wurtzite GaN (space group P63mc), S on N's site next to a vacancy of N, charge +1, spin 1/2, about C1 symmetry, nucleus: Ga with 3 N at 1.93 to 1.98 Å, 3.09 Å from the atom with the most spin by hybrid DFT (HSE06) (remark: the isotropic part lacks core polarization) -> A_iso(⁶⁹Ga) 730 MHz, anisotropic part (A∥ − a_iso)/2 of the ⁶⁹Ga hyperfine interaction 35.2 MHz